Relaxed structures from a DFT study of F on O's site next to Sr on Hf's site in HfZrO4 (Pc)

They can include metastable forms and reference structures, such as a clean host or a free molecule. Learned potentials proposed many of the starting structures, and made any amorphous part.

A periodic cell (FHf23O95SrZr24, charge -1), relaxed in HSE06:
144
Lattice="-5.2703 -10.0914 5.0721 -5.2277 5.0457 -10.1443 5.2845 -5.0457 -10.1443" pbc="T T T"
Zr -0.106 -1.167 -17.726
O -1.49 0.057 -16.557
O -1.356 -4.863 -16.484
O -0.659 -2.197 -15.916
Hf -2.386 -6.229 -15.225
Hf 0.218 -3.874 -15.195
Hf -2.429 -1.194 -15.196
O -3.798 -5.227 -13.978
O -1.163 -4.894 -13.954
O -3.846 -0.2 -13.955
O -1.316 0.042 -13.821
O -1.857 -7.243 -13.454
O -4.54 -7.89 -13.409
O -4.535 -2.877 -13.42
O 0.722 -2.91 -13.365
O -1.883 -2.273 -13.419
Zr -5.356 -6.144 -12.797
Zr -2.756 -8.911 -12.663
Zr -0.117 -6.239 -12.674
Zr -2.756 -3.875 -12.668
Zr 2.503 -3.869 -12.68
Zr -2.741 1.152 -12.688
Zr -0.122 -1.193 -12.649
O -3.856 -10.43 -11.487
O -1.324 -9.864 -11.395
O -4.058 -5.213 -11.427
O 1.259 -5.233 -11.405
O -1.381 -4.862 -11.409
O 3.882 -4.863 -11.409
O -3.992 -0.186 -11.402
O -1.37 0.202 -11.349
O -3.204 -7.802 -10.997
F -5.993 -7.029 -10.959
O -3.321 -2.858 -10.856
O -5.937 -2.175 -10.852
O -3.313 2.197 -10.87
O -0.62 -7.194 -10.837
O 1.944 -2.868 -10.847
O -0.698 -2.195 -10.841
Hf -2.438 -11.246 -10.137
Sr -5.106 -8.905 -10.086
Hf 0.209 -8.916 -10.138
Hf -2.407 -6.226 -10.143
Hf 2.836 -6.226 -10.143
Hf -5.07 -3.869 -10.146
Hf 0.204 -3.88 -10.146
Hf -2.423 -1.171 -10.124
Hf -5.04 1.183 -10.135
O -1.164 -9.921 -8.876
O -3.826 -5.246 -8.889
O 1.439 -5.245 -8.882
O -6.47 -4.858 -8.895
O 4.067 -4.853 -8.893
O -1.179 -4.845 -8.869
O -3.803 -0.176 -8.87
O -6.424 0.176 -8.885
O -3.743 -10.375 -8.752
O -1.18 0.184 -8.849
O -7.109 -7.268 -8.428
O 3.362 -7.247 -8.369
O -1.873 -12.306 -8.322
O 0.726 -7.922 -8.319
O -1.894 -7.234 -8.349
O -4.543 -2.882 -8.334
O 0.711 -2.871 -8.34
O -7.166 -2.164 -8.331
O -1.921 -2.172 -8.313
O -4.534 2.176 -8.323
O -4.475 -7.89 -7.993
Zr -0.144 -11.273 -7.599
Zr -2.77 -8.922 -7.557
Zr 2.501 -8.912 -7.617
Zr -5.415 -6.223 -7.565
Zr -0.149 -6.228 -7.611
Zr -2.775 -3.877 -7.608
Zr 2.475 -3.879 -7.621
Zr -8.024 -3.839 -7.591
Zr -5.385 -1.179 -7.611
Zr -0.145 -1.182 -7.6
Zr -2.769 1.194 -7.575
O -4.026 -10.296 -6.266
O 1.243 -10.279 -6.344
O -1.381 -9.919 -6.326
O -9.28 -5.225 -6.346
O -4.019 -5.236 -6.318
O 1.184 -5.204 -6.335
O -6.662 -4.856 -6.327
O -1.412 -4.861 -6.333
O -4.026 -0.2 -6.328
O -1.399 0.181 -6.32
O -0.705 -12.263 -5.766
O 1.921 -7.909 -5.812
O -0.705 -7.224 -5.796
O -8.593 -2.852 -5.799
O -3.331 -2.865 -5.789
O 1.975 -2.84 -5.795
O -5.957 -2.201 -5.818
O -0.694 -2.186 -5.788
O -5.965 -7.203 -5.733
O -3.301 2.128 -5.722
O -3.27 -7.96 -5.63
Hf 0.18 -13.964 -5.074
Hf -2.459 -11.267 -5.058
Hf -5.071 -8.905 -5.052
Hf 0.194 -8.9 -5.108
Hf -7.714 -6.214 -5.051
Hf -2.444 -6.217 -5.053
Hf -5.07 -3.872 -5.061
Hf 0.183 -3.87 -5.071
Hf -2.443 -1.179 -5.069
O -3.828 -10.28 -3.762
O -1.204 -9.87 -3.836
O -9.104 -5.196 -3.84
O -3.829 -5.23 -3.799
O -6.453 -4.869 -3.806
O -1.201 -4.852 -3.808
O -3.818 -0.207 -3.8
O -1.193 0.167 -3.803
O -4.539 -2.879 -3.263
O 0.735 -2.858 -3.278
O -1.914 -2.185 -3.263
O -1.914 -12.248 -3.24
O -4.581 -7.919 -3.212
O -7.199 -7.208 -3.239
O -1.93 -7.184 -3.216
Zr -2.803 -8.879 -2.532
Zr -5.418 -6.208 -2.524
Zr -0.148 -6.226 -2.532
Zr -2.774 -3.87 -2.528
Zr -0.156 -1.189 -2.525
O -1.443 -9.872 -1.28
O -4.012 -5.239 -1.26
O -1.386 -4.851 -1.262
O -4.069 -10.256 -1.235
O -3.351 -7.904 -0.693
O -5.981 -7.217 -0.721
O -3.325 -2.869 -0.723
O -0.708 -2.187 -0.728
Hf -2.551 -11.181 0.018
Hf -5.117 -8.884 0.013
Hf -2.447 -6.213 -0.003
O -3.855 -10.259 1.283
O -3.824 -5.226 1.26
O -4.561 -7.914 1.817

A periodic cell (FHf23O95SrZr24, charge -3), relaxed in HSE06:
144
Lattice="-5.2703 -10.0914 5.0721 -5.2277 5.0457 -10.1443 5.2845 -5.0457 -10.1443" pbc="T T T"
Zr -0.076 -1.087 -17.921
O -1.492 -4.96 -16.535
O -1.374 0.215 -16.506
F -0.761 -2.064 -16.23
Hf -2.487 -1.088 -15.262
Hf -2.439 -6.203 -15.16
Sr 0.128 -3.789 -15.072
O -3.915 -5.283 -14.006
O -3.818 -0.208 -13.964
O -1.67 -2.366 -13.898
O -1.243 0.182 -13.945
O -1.336 -5.018 -13.772
O -4.548 -7.929 -13.412
O -1.884 -7.331 -13.421
O -4.435 -2.841 -13.369
O 0.68 -2.96 -12.782
Zr -2.763 -8.913 -12.664
Zr -5.346 -6.19 -12.682
Zr -2.757 1.168 -12.679
Zr -0.132 -6.213 -12.64
Zr 2.491 -3.874 -12.588
Zr -2.644 -3.646 -12.553
Zr -0.415 -1.311 -12.496
O -4.064 -10.269 -11.458
O -1.378 -9.901 -11.41
O -3.972 -5.219 -11.401
O 3.908 -4.871 -11.41
O -4.024 -0.162 -11.427
O -1.349 0.297 -11.352
O 1.276 -5.288 -11.327
O -1.315 -4.791 -11.298
O -3.324 -7.897 -10.857
O -5.909 -2.184 -10.859
O -3.321 2.202 -10.877
O -5.918 -7.216 -10.822
O -0.711 -7.231 -10.847
O -3.295 -2.952 -10.617
O 2.084 -2.971 -10.595
O -0.511 -2.014 -10.404
Hf -2.41 -11.265 -10.157
Hf 0.201 -8.923 -10.159
Hf -2.409 -1.197 -10.16
Hf -5.061 -8.936 -10.122
Hf -2.428 -6.192 -10.126
Hf 2.815 -6.224 -10.15
Hf -5.057 -3.889 -10.105
Hf 0.246 -3.862 -10.085
Hf -5.054 1.169 -10.148
O -3.767 -10.236 -8.967
O -1.154 -9.91 -8.873
O -6.443 -4.882 -8.865
O 4.064 -4.81 -8.929
O -3.854 -0.165 -8.915
O -6.448 0.195 -8.89
O -1.21 0.225 -8.851
O -3.825 -5.255 -8.848
O 1.447 -5.24 -8.837
O -1.184 -4.86 -8.825
O 0.703 -7.912 -8.372
O 3.354 -7.205 -8.37
O -7.165 -2.193 -8.364
O -4.533 2.215 -8.373
O -1.952 -12.275 -8.331
O -4.562 -7.938 -8.311
O -7.176 -7.209 -8.299
O -1.929 -7.229 -8.316
O -4.594 -2.91 -8.231
O 0.694 -2.924 -8.17
O -1.973 -2.133 -8.195
Zr -0.148 -11.271 -7.616
Zr -2.795 -8.96 -7.621
Zr 2.474 -8.916 -7.635
Zr -5.39 -6.237 -7.587
Zr -0.155 -6.241 -7.591
Zr -8.016 -3.864 -7.613
Zr -2.79 -3.848 -7.568
Zr 2.484 -3.816 -7.611
Zr -5.391 -1.156 -7.56
Zr -0.181 -1.174 -7.631
Zr -2.785 1.162 -7.594
O 1.185 -10.235 -6.372
O -9.27 -5.221 -6.354
O -3.89 -0.312 -6.393
O -4.001 -10.306 -6.348
O -1.394 -9.893 -6.335
O -4.032 -5.239 -6.31
O 1.195 -5.196 -6.337
O -6.65 -4.851 -6.329
O -1.413 -4.865 -6.311
O -1.341 0.227 -6.319
O 1.901 -7.851 -5.878
O -3.23 2.283 -5.905
O -0.701 -12.251 -5.802
O -3.334 -7.913 -5.788
O -5.93 -7.212 -5.767
O -0.702 -7.221 -5.758
O -8.591 -2.841 -5.813
O -5.945 -2.179 -5.751
O -0.693 -2.152 -5.755
O -3.298 -2.915 -5.686
O 1.954 -2.886 -5.724
Hf 0.202 -13.924 -5.118
Hf -2.457 -11.244 -5.062
Hf -5.058 -8.948 -5.079
Hf 0.208 -8.929 -5.066
Hf -7.664 -6.24 -5.076
Hf -2.451 -6.23 -5.066
Hf 0.157 -3.84 -5.077
Hf -2.455 -1.142 -5.06
Hf -5.076 -3.858 -5.043
O -9.073 -5.206 -3.858
O -3.844 -10.28 -3.803
O -1.229 -9.862 -3.806
O -3.822 -5.25 -3.793
O -6.442 -4.891 -3.804
O -1.199 -4.863 -3.804
O -1.171 0.169 -3.806
O -3.754 -0.258 -3.675
O -7.16 -7.221 -3.277
O 0.705 -2.889 -3.255
O -1.927 -12.193 -3.188
O -4.531 -7.926 -3.249
O -1.911 -7.222 -3.242
O -4.566 -2.899 -3.21
O -1.896 -2.199 -3.232
Zr -2.781 -8.926 -2.526
Zr -5.404 -6.247 -2.535
Zr -0.158 -6.219 -2.534
Zr -2.788 -3.865 -2.541
Zr -0.148 -1.187 -2.538
O -4.011 -10.3 -1.271
O -1.38 -9.898 -1.255
O -4.025 -5.242 -1.265
O -1.406 -4.864 -1.266
O -3.312 -7.928 -0.708
O -5.894 -7.2 -0.685
O -3.338 -2.883 -0.707
O -0.712 -2.171 -0.709
Hf -2.434 -11.276 0.002
Hf -5.075 -8.934 -0.004
Hf -2.44 -6.229 0
O -3.837 -5.242 1.247
O -3.825 -10.275 1.255
O -4.577 -7.928 1.825

A periodic cell (FHf23O95SrZr24, charge -1), relaxed in DD-r2SCAN (20.5% exact exchange):
144
Lattice="-5.2573 -10.0683 5.0593 -5.2122 5.0342 -10.1186 5.2723 -5.0342 -10.1186" pbc="T T T"
Zr -0.104 -1.163 -17.684
O -1.48 0.059 -16.518
O -1.342 -4.848 -16.443
O -0.653 -2.188 -15.865
Hf -2.379 -6.212 -15.189
Hf 0.219 -3.866 -15.159
Hf -2.423 -1.188 -15.16
O -3.793 -5.221 -13.948
O -1.166 -4.873 -13.923
O -3.842 -0.207 -13.923
O -1.318 0.048 -13.794
O -4.537 -7.884 -13.361
O -1.86 -7.213 -13.411
O -4.53 -2.882 -13.375
O -1.886 -2.254 -13.374
O 0.713 -2.914 -13.322
Zr -5.343 -6.129 -12.765
Zr 2.498 -3.861 -12.65
Zr -2.732 1.151 -12.658
Zr -2.748 -8.891 -12.632
Zr -0.115 -6.223 -12.644
Zr -2.746 -3.868 -12.638
Zr -0.121 -1.187 -12.621
O -3.84 -10.409 -11.459
O -1.313 -9.838 -11.369
O -4.036 -5.206 -11.398
O 1.265 -5.224 -11.377
O -1.368 -4.846 -11.381
O 3.881 -4.847 -11.382
O -3.973 -0.188 -11.375
O -1.358 0.205 -11.324
O -3.188 -7.789 -10.956
F -5.97 -6.997 -10.917
O -0.613 -7.171 -10.795
O -3.308 -2.857 -10.815
O 1.944 -2.867 -10.806
O -5.917 -2.165 -10.81
O -0.692 -2.185 -10.801
O -3.301 2.189 -10.831
Hf -2.431 -11.219 -10.112
Sr -5.095 -8.88 -10.066
Hf 0.208 -8.896 -10.114
Hf -2.403 -6.207 -10.12
Hf 2.828 -6.208 -10.12
Hf -5.056 -3.863 -10.122
Hf 0.203 -3.873 -10.123
Hf -2.417 -1.166 -10.101
Hf -5.027 1.179 -10.111
O -1.168 -9.891 -8.857
O -3.826 -5.244 -8.869
O 1.427 -5.24 -8.864
O -6.461 -4.839 -8.877
O -1.185 -4.826 -8.851
O 4.047 -4.834 -8.876
O -3.801 -0.182 -8.853
O -6.415 0.183 -8.867
O -1.185 0.192 -8.833
O -3.74 -10.357 -8.737
O -7.095 -7.241 -8.402
O -1.874 -12.267 -8.289
O 0.714 -7.916 -8.287
O -1.9 -7.206 -8.317
O 3.346 -7.219 -8.341
O -4.54 -2.888 -8.303
O 0.7 -2.875 -8.309
O -1.925 -2.155 -8.282
O -7.155 -2.147 -8.3
O -4.53 2.16 -8.292
O -4.478 -7.891 -7.953
Zr -0.14 -11.245 -7.582
Zr 2.496 -8.893 -7.6
Zr -0.148 -6.212 -7.594
Zr -2.766 -3.869 -7.59
Zr 2.469 -3.871 -7.605
Zr -8.002 -3.832 -7.575
Zr -5.369 -1.175 -7.594
Zr -0.145 -1.177 -7.584
Zr -2.76 1.191 -7.559
Zr -2.761 -8.904 -7.541
Zr -5.399 -6.208 -7.548
O -4.006 -10.277 -6.253
O 1.249 -10.259 -6.329
O -1.369 -9.892 -6.312
O -9.247 -5.217 -6.331
O -4 -5.228 -6.303
O 1.188 -5.196 -6.32
O -6.636 -4.841 -6.313
O -1.4 -4.845 -6.318
O -4.007 -0.202 -6.314
O -1.387 0.185 -6.307
O 1.919 -7.896 -5.786
O -0.7 -7.202 -5.768
O -8.567 -2.85 -5.771
O -3.319 -2.862 -5.762
O 1.974 -2.837 -5.769
O -5.937 -2.192 -5.791
O -0.688 -2.175 -5.762
O -0.698 -12.229 -5.736
O -5.947 -7.18 -5.704
O -3.288 2.119 -5.695
O -3.256 -7.947 -5.602
Hf 0.178 -13.933 -5.063
Hf 0.193 -8.882 -5.096
Hf 0.182 -3.863 -5.06
Hf -2.437 -1.174 -5.058
Hf -2.454 -11.239 -5.047
Hf -5.058 -8.885 -5.045
Hf -7.695 -6.196 -5.039
Hf -2.437 -6.2 -5.042
Hf -5.058 -3.865 -5.05
O -3.828 -10.263 -3.76
O -1.211 -9.84 -3.831
O -9.09 -5.192 -3.834
O -3.827 -5.225 -3.794
O -6.445 -4.849 -3.801
O -1.205 -4.833 -3.803
O -3.817 -0.214 -3.795
O -1.198 0.174 -3.799
O 0.724 -2.862 -3.261
O -1.918 -12.208 -3.219
O -4.579 -7.912 -3.196
O -7.19 -7.179 -3.221
O -1.934 -7.155 -3.197
O -4.537 -2.883 -3.245
O -1.918 -2.168 -3.245
Zr -2.796 -8.86 -2.531
Zr -5.404 -6.192 -2.52
Zr -0.147 -6.21 -2.527
Zr -2.767 -3.862 -2.523
Zr -0.155 -1.184 -2.522
O -1.431 -9.843 -1.28
O -3.995 -5.23 -1.258
O -1.376 -4.836 -1.26
O -4.051 -10.235 -1.236
O -3.339 -7.89 -0.68
O -5.962 -7.196 -0.707
O -3.315 -2.866 -0.709
O -0.704 -2.177 -0.715
Hf -2.544 -11.152 0.013
Hf -5.104 -8.866 0.01
Hf -2.443 -6.197 -0.005
O -3.853 -10.244 1.274
O -3.824 -5.221 1.253
O -4.559 -7.907 1.821

A periodic cell (FHf23O95SrZr24, charge -3), relaxed in DD-r2SCAN (20.5% exact exchange):
144
Lattice="-5.2573 -10.0683 5.0593 -5.2122 5.0342 -10.1186 5.2723 -5.0342 -10.1186" pbc="T T T"
Zr -0.074 -1.085 -17.889
O -1.478 -4.943 -16.505
O -1.356 0.219 -16.479
F -0.759 -2.056 -16.2
Hf -2.474 -1.084 -15.24
Hf -2.43 -6.184 -15.134
Sr 0.129 -3.774 -15.044
O -3.909 -5.279 -13.987
O -1.654 -2.352 -13.879
O -3.81 -0.215 -13.946
O -1.244 0.189 -13.926
O -1.336 -4.999 -13.753
O -4.541 -7.923 -13.377
O -1.886 -7.301 -13.386
O -4.421 -2.842 -13.337
Zr -5.326 -6.174 -12.659
O 0.656 -2.986 -12.712
Zr -2.747 1.167 -12.661
Zr -2.751 -8.894 -12.645
Zr -0.13 -6.195 -12.623
Zr 2.491 -3.872 -12.566
Zr -2.623 -3.63 -12.53
Zr -0.399 -1.302 -12.472
O -4.041 -10.253 -11.438
O -1.365 -9.875 -11.393
O -3.95 -5.208 -11.384
O 3.909 -4.856 -11.394
O -4.003 -0.166 -11.411
O 1.286 -5.285 -11.311
O -1.302 -4.781 -11.283
O -1.336 0.298 -11.339
O -3.31 -7.887 -10.825
O -5.896 -7.195 -10.789
O -0.703 -7.212 -10.819
O -5.888 -2.176 -10.833
O -3.307 2.193 -10.849
O 2.091 -2.97 -10.557
O -3.277 -2.949 -10.581
O -0.499 -1.993 -10.361
Hf -2.407 -11.235 -10.143
Hf -5.048 -8.919 -10.109
Hf 0.202 -8.905 -10.145
Hf -2.421 -6.177 -10.114
Hf 2.809 -6.21 -10.137
Hf -5.042 -3.881 -10.092
Hf 0.248 -3.849 -10.081
Hf -2.4 -1.191 -10.144
Hf -5.039 1.164 -10.136
O -3.778 -10.235 -8.949
O -1.163 -9.88 -8.865
O -6.432 -4.863 -8.859
O 4.047 -4.793 -8.922
O -3.851 -0.174 -8.907
O -6.438 0.202 -8.884
O -3.822 -5.251 -8.843
O 1.435 -5.234 -8.835
O -1.187 -4.838 -8.822
O -1.214 0.236 -8.845
O 0.693 -7.905 -8.354
O 3.337 -7.176 -8.351
O -4.529 2.198 -8.353
O -1.961 -12.238 -8.308
O -4.557 -7.933 -8.291
O -7.164 -7.18 -8.278
O -1.93 -7.202 -8.295
O -7.153 -2.176 -8.346
O -4.59 -2.915 -8.21
O 0.684 -2.929 -8.15
O -1.978 -2.112 -8.171
Zr -0.147 -11.243 -7.609
Zr -2.787 -8.942 -7.614
Zr 2.469 -8.896 -7.629
Zr -5.373 -6.221 -7.582
Zr -0.152 -6.222 -7.587
Zr -7.991 -3.855 -7.606
Zr -2.779 -3.84 -7.566
Zr 2.479 -3.809 -7.611
Zr -5.376 -1.152 -7.554
Zr -0.177 -1.17 -7.629
Zr -2.777 1.159 -7.587
O 1.191 -10.216 -6.367
O -3.875 -0.313 -6.387
O -3.981 -10.288 -6.339
O -1.381 -9.866 -6.33
O -9.235 -5.213 -6.349
O -4.01 -5.231 -6.308
O 1.203 -5.185 -6.337
O -6.622 -4.836 -6.326
O -1.4 -4.849 -6.31
O -1.33 0.229 -6.317
O 1.899 -7.835 -5.867
O -3.215 2.273 -5.889
O -0.693 -12.218 -5.786
O -3.32 -7.9 -5.773
O -5.909 -7.191 -5.751
O -8.563 -2.839 -5.798
O -0.694 -7.198 -5.742
O -3.283 -2.911 -5.671
O 1.956 -2.885 -5.709
O -5.926 -2.17 -5.735
O -0.685 -2.142 -5.74
Hf 0.203 -13.893 -5.116
Hf -2.446 -11.216 -5.057
Hf -5.045 -8.927 -5.075
Hf 0.21 -8.909 -5.065
Hf -7.643 -6.221 -5.077
Hf -2.443 -6.213 -5.067
Hf 0.159 -3.833 -5.081
Hf -2.447 -1.138 -5.06
Hf -5.06 -3.851 -5.045
O -9.053 -5.199 -3.864
O -3.837 -10.259 -3.806
O -1.229 -9.832 -3.81
O -3.819 -5.245 -3.8
O -6.432 -4.87 -3.81
O -1.202 -4.844 -3.813
O -1.175 0.177 -3.811
O -3.748 -0.261 -3.683
O -7.151 -7.192 -3.27
O 0.696 -2.894 -3.25
O -1.928 -12.152 -3.176
O -4.527 -7.917 -3.241
O -1.912 -7.194 -3.236
O -4.561 -2.901 -3.205
O -1.897 -2.183 -3.224
Zr -2.771 -8.906 -2.53
Zr -5.39 -6.23 -2.54
Zr -0.156 -6.202 -2.544
Zr -2.779 -3.857 -2.549
Zr -0.144 -1.182 -2.545
O -3.993 -10.281 -1.28
O -1.368 -9.871 -1.263
O -4.006 -5.234 -1.274
O -1.393 -4.849 -1.277
O -3.301 -7.913 -0.704
O -5.877 -7.178 -0.678
O -3.324 -2.884 -0.703
O -0.705 -2.161 -0.705
Hf -2.429 -11.248 -0.011
Hf -5.064 -8.915 -0.016
Hf -2.434 -6.211 -0.014
O -3.823 -10.258 1.237
O -3.838 -5.238 1.229
O -4.575 -7.921 1.822

A periodic cell (FHf23O95SrZr24, charge -1), relaxed in r2SCAN:
144
Lattice="-5.2808 -10.1022 5.078 -5.2348 5.0511 -10.1561 5.2962 -5.0511 -10.1561" pbc="T T T"
Zr -0.102 -1.166 -17.752
O -1.488 0.06 -16.575
O -1.35 -4.863 -16.501
O -0.655 -2.197 -15.92
Hf -2.387 -6.233 -15.248
Hf 0.222 -3.879 -15.217
Hf -2.433 -1.193 -15.217
O -3.805 -5.241 -14
O -1.166 -4.887 -13.974
O -3.853 -0.21 -13.974
O -1.318 0.049 -13.844
O -1.872 -7.235 -13.462
O -4.56 -7.914 -13.409
O -4.554 -2.894 -13.426
O 0.713 -2.926 -13.372
O -1.898 -2.261 -13.423
Zr -5.365 -6.149 -12.815
Zr -2.758 -8.921 -12.683
Zr -0.114 -6.244 -12.693
Zr -2.757 -3.883 -12.687
Zr 2.511 -3.875 -12.7
Zr -0.119 -1.193 -12.668
Zr -2.743 1.154 -12.707
O -3.857 -10.449 -11.499
O -1.32 -9.87 -11.408
O -4.057 -5.224 -11.437
O 1.269 -5.243 -11.416
O -1.376 -4.862 -11.419
O 3.896 -4.862 -11.42
O -3.994 -0.19 -11.413
O -1.367 0.206 -11.362
O -3.201 -7.813 -10.997
F -5.997 -7.024 -10.958
O -3.322 -2.864 -10.853
O -3.315 2.199 -10.868
O -0.616 -7.199 -10.834
O 1.952 -2.873 -10.844
O -5.943 -2.174 -10.848
O -0.694 -2.195 -10.838
Hf -2.439 -11.256 -10.153
Hf 0.211 -8.926 -10.155
Hf -2.412 -6.228 -10.159
Hf 2.843 -6.229 -10.159
Hf -5.077 -3.876 -10.162
Hf 0.206 -3.886 -10.162
Hf -5.048 1.183 -10.151
Sr -5.114 -8.912 -10.105
Hf -2.427 -1.17 -10.141
O -1.169 -9.922 -8.891
O -3.839 -5.265 -8.901
O 1.439 -5.261 -8.896
O -6.486 -4.852 -8.911
O -1.185 -4.839 -8.883
O 4.071 -4.848 -8.908
O -3.812 -0.185 -8.885
O -6.438 0.186 -8.9
O -1.185 0.195 -8.865
O -3.751 -10.394 -8.77
O -7.129 -7.265 -8.435
O 3.357 -7.242 -8.372
O -1.886 -12.306 -8.319
O 0.714 -7.945 -8.319
O -1.911 -7.228 -8.349
O -4.564 -2.9 -8.334
O 0.7 -2.888 -8.34
O -7.19 -2.151 -8.331
O -1.936 -2.161 -8.314
O -4.554 2.165 -8.323
O -4.5 -7.918 -7.982
Zr -0.14 -11.282 -7.613
Zr -2.771 -8.934 -7.571
Zr 2.508 -8.923 -7.631
Zr -5.423 -6.227 -7.578
Zr -0.147 -6.233 -7.625
Zr -2.777 -3.883 -7.621
Zr 2.481 -3.882 -7.635
Zr -8.036 -3.844 -7.606
Zr -5.391 -1.178 -7.625
Zr -0.144 -1.182 -7.615
Zr -2.77 1.195 -7.589
O -9.291 -5.235 -6.352
O -4.027 -10.311 -6.273
O 1.252 -10.294 -6.35
O -1.378 -9.925 -6.332
O -4.02 -5.247 -6.323
O 1.191 -5.214 -6.339
O -6.668 -4.857 -6.334
O -1.409 -4.86 -6.338
O -4.027 -0.204 -6.334
O -1.396 0.186 -6.327
O -0.701 -12.272 -5.755
O 1.928 -7.919 -5.806
O -0.704 -7.23 -5.788
O -8.605 -2.857 -5.79
O -3.334 -2.869 -5.782
O 1.983 -2.843 -5.788
O -5.964 -2.202 -5.812
O -0.692 -2.186 -5.781
O -5.973 -7.207 -5.723
O -3.302 2.128 -5.712
O -3.272 -7.97 -5.62
Hf 0.18 -13.98 -5.084
Hf -2.463 -11.277 -5.068
Hf -5.079 -8.915 -5.065
Hf 0.195 -8.912 -5.117
Hf -7.728 -6.217 -5.061
Hf -2.447 -6.22 -5.062
Hf -5.078 -3.878 -5.072
Hf 0.184 -3.876 -5.081
Hf -2.447 -1.178 -5.079
O -3.84 -10.301 -3.774
O -1.213 -9.869 -3.846
O -9.125 -5.211 -3.848
O -3.839 -5.245 -3.808
O -6.469 -4.862 -3.815
O -1.205 -4.847 -3.817
O -3.829 -0.217 -3.808
O -1.198 0.177 -3.813
O -4.561 -2.896 -3.258
O 0.723 -2.874 -3.273
O -1.93 -2.173 -3.258
O -1.93 -12.247 -3.234
O -4.603 -7.94 -3.208
O -7.226 -7.2 -3.233
O -1.945 -7.176 -3.209
Zr -2.807 -8.889 -2.544
Zr -5.426 -6.211 -2.533
Zr -0.146 -6.231 -2.539
Zr -2.778 -3.875 -2.535
Zr -0.155 -1.188 -2.533
O -1.441 -9.874 -1.283
O -4.016 -5.248 -1.26
O -1.385 -4.851 -1.261
O -4.072 -10.269 -1.238
O -3.354 -7.913 -0.681
O -5.989 -7.223 -0.709
O -3.33 -2.873 -0.71
O -0.707 -2.187 -0.715
Hf -2.556 -11.187 0.01
Hf -5.125 -8.895 0.008
Hf -2.452 -6.217 -0.008
O -3.866 -10.281 1.279
O -3.836 -5.241 1.258
O -4.583 -7.936 1.827
